Calculated properties

compound  symmetry  functional  bulk modulus B_0 [GPa]
Pd6Au5Al  Immm  DFT-r2SCAN  165